Simulation summary

Within r2SCAN+U+rVV10, Mn2NiO6 (C2/m, #12) is found to have a volume of 10.2 Å³/atom.